Calculated properties

Task: estimate the r2SCAN meta-GGA result for grain boundary diffusion of Ag in bcc Mo along the Σ3(112)[1-10] symmetric tilt boundary (remark: this method missed its lab check).
Answer: energy of Ag in the substitutional position above its ground-state configuration there 0.00 eV and substitutional silver–molybdenum vacancy pair energy relative to the most stable silver state there 2.29 eV